formula  space group  case  theory  remark  transition level above valence band (+2/0) [eV]  transition level below conduction band (+2/0) [eV]  transition level above valence band (0/-1) [eV]  transition level below conduction band (0/-1) [eV]  transition level above valence band (-1/-2) [eV]  transition level below conduction band (-1/-2) [eV]
beta-B2O3  Cmc21  O vacancy, site 4a at 0 0.25 0.93  hybrid DFT (HSE06)  further charges may be stable  3.68  6.96  7.08  3.55  7.31  3.33